Computed values

Calculations on the initial uptake of tetrakis(dimethylamido)hafnium with no inhibitor on bare W(110) versus 4H-SiC(0001), with one H on each top Si atom (10 Pa precursor partial pressure) with transition-state theory on rev-vdW-DF2//r²SCAN+rVV10 (no better than guessing on published processes) (remark: this method missed its lab check on sticking probabilities; first steps on ideal surfaces, not a film's selectivity; this approach missed its lab check on selectivity; uptake on H-terminated SiC is rough; uptake on W(110) may be too high) yield a log10 of the uptake rate on W(110) over that on H-terminated SiC (150 °C) of 15.1, a log10 of the uptake rate on W(110) over that on H-terminated SiC (250 °C) of 14.0 and a log10 of the uptake rate on W(110) over that on H-terminated SiC (350 °C) of 13.2.